- Y2Ni2Se (space group R-3m, rhombohedral), (11-20) face, film 7.8 angstroms in thickness: DFT-PBEsol net moment 0.0 μB per atom
- Si5Ge4Sn (space group Cm), Ga substituting for Sn, 1 in 5: DFT (r2SCAN) lattice constant a 13.17 Å, lattice constant b 3.956 Å, lattice constant c 9.749 Å, mean distance from the doped site to its 4 nearest neighbours 2.443 Å, change in volume per atom -0.918 %